cubic CdPb3S4 [Pm-3m] by HSE06 (remark: doubtful: the cell and its end members may not have kept one structure) → ΔH_mix relative to PbS (Fm-3m) and CdS (Fm-3m) 57.99 meV atom⁻¹